Within r2SCAN meta-GGA, Ag3CuIn8 [C222] (-3% biaxial strain in the (001) plane) is found to have a unit-cell parameter a of 5.368 angstrom, a unit cell dimension b of 9.394 angstrom, a unit cell dimension c of 9.894 angstrom, a crystallographic density D$_x$ of 8.692 g/cm³, a mean nearest-neighbor separation of 2.812 angstrom and a shortest In–neighbor distance in the first coordination shell of 2.853 angstrom.